1. α-cristobalite SiO2(101) with 4.9 single silanols per nm², O atom (in C3H9O3Si; bonded to 2 O) of the adsorbed product of the step O-SiMe3* + O3 → O-SiMe2(OOOMe)* (earlier: SiMe3(NMe2) binds at O-H and loses NMe2 as HNMe2), coverage 0.61 per nm²: r2SCAN ΔSCF on r2SCAN+rVV10 geometries (remark: its lab check passed, but had no case like this; the product may have lower forms) initial-state part of the O 1s shift (relative to the substrate's own line) 3.60 eV